r²SCAN predicts that Ba4SbI5 (space group C2/m) has a hole mass (harmonic mean over directions) of 0.790 m_e.